First-principles data

compound	symmetry	method	result
tetragonal Ge1 Hf1 Se1	No. 129	r2SCAN meta-GGA	states at the Fermi level per eV per atom of its element (Hf 5d) 0.22; states at the Fermi level per eV per atom of its element (Ge 4s) 0.013; states at the Fermi level per eV per atom of its element (Ge 4p) 0.054; states at the Fermi level per eV per atom of its element (Se 4p) 0.031
tetragonal Ca4 P1 Si1	No. 123	r2SCAN meta-GGA	states at the Fermi level per eV per atom of its element (Ca 3d) 0.51; states at the Fermi level per eV per atom of its element (Si 3p) 0.074; states at the Fermi level per eV per atom of its element (P 3p) 0.032
trigonal In1 La2 Pt4 Sn1	No. 164	r2SCAN meta-GGA	states at the Fermi level per eV per atom of its element (Sn 5p) 0.57
orthorhombic Al1 Cu1 Y2	No. 38	r2SCAN meta-GGA	states at the Fermi level per eV per atom of its element (Y 4d) 1.11; states at the Fermi level per eV per atom of its element (Cu 3d) 0.11; states at the Fermi level per eV per atom of its element (Al 3p) 0.60